Calculated properties

[r2SCAN ΔSCF on r2SCAN+rVV10 geometries] bare Pnma-NiSi(010) (shortest cell edge along b), surface Ni atom (bonded to 4 Si, and to Cl of the adsorbate; 0.2 Å above the adsorbate-free surface's top heavy atom; one of 2 alike) beside reacted MoOCl4 (split into Cl3MoO (on Ni and Si) and Cl (on Si)), adsorbate coverage of 0.89 per nm² (remark: its lab check passed, but had no case like this; the thin slab distorts; the surface is metastable, as it has a lower form; other products may be lower): core-level Ni 2p3/2 binding-energy shift (relative to the substrate's own line) = -0.91 eV, initial-state part of the Ni 2p3/2 shift (relative to the substrate's own line) = -0.82 eV, final-state (screening) part of the Ni 2p3/2 shift (relative to the substrate's own line) = -0.09 eV